First-principles data

PdCu4 (space group C2/m), (010) surface, 7.3 Å film by DFT (PBEsol) -> calculated band gap 0.0 eV
Zr2NiP2 (space group P63/mmc), (11-20) surface, 5.6 Å film by r2SCAN+rVV10 -> calculated band gap 0.0 eV
Ca₂GeS₄(001) (space group Fddd), 3.8 Å slab by r2SCAN+D3(BJ) -> calculated band gap 2.8 eV
ZrRhGa(101̄0) (space group P6̄2m), 6.2 Å slab by PBEsol+DMFT -> calculated band gap 0.0 eV